[hybrid DFT (HSE06)] TiV2SiC4 in P3m1: K_0 = 212 GPa